First-principles data

I/Au(100) with 11.9 I atoms nm⁻² adsorbed on the originally clean surface, surface area of 1.34 nm² per cell by r2SCAN+rVV10 (remark: a lower structure may exist; a rebuilt layer, which a real surface needn't reach; from a provisional projection) => bond-averaged I-Au ICOHP for added I atoms with Au coordination number 2 -1.65 eV, mean ICOBI per I–Au bond, added I with 2 Au neighbors 0.32